Calculated properties

PBE0 gives rock-salt CaO a magnetic moment per atom of 0.0 Bohr magnetons per atom.
DFT-HSE06 predicts that Ge2W2Mo3N4Te6S2 (P3) has a theoretical smallest direct gap of 1.56 eV, a theoretical Eg^SOC of 1.35 eV, a density ρ of 6.77 g/cc and an energy relative to the most stable decomposition products of 10 meV atom⁻¹.
the Boltzmann equation for a metal (r2SCAN, scaled by Ziman's formula, with PBEsol's spin-orbit correction) predicts that ReTcB4 (Pmmn) (spin-orbit: if heavy) has a ρph(77 K) from Ziman's resistivity formula of 0.47 uOhm cm.
Boltzmann equation in r2SCAN+U gives β-CuAlO2 a mean relative phonon linewidth at 300 K (BTE, r2SCAN+U) of 10.28 %.
DFT-r2SCAN predicts that Mg6Sn2Sb (P-3m1) has a formation energy of -0.3 eV per atom.
r2SCAN, for the best-conducting or the mean polarisation gives Ti5GeN4 (P63/mmc) (remark: above a zero of ε1 at 3.26 eV that is too damped to count) a lowest plasmon excitation energy (polarization-averaged or polarized along the best-conducting direction) of 13.73 eV.
DD-r2SCANH with spin-orbit coupling gives RaSiO3 (P212121) a theoretical Eg of 7.6 eV.
DFT-r2SCAN predicts that pyrochlore Ca2Ir2O7 has a formation energy of -1.8 eV per atom.